Pt₈NiPd (space group P4/m), -0.8% biaxial strain in the (001) plane
functional: EAM (force field)
lowest optical phonon frequency at Γ (imaginary shown as negative): 82.10 1/cm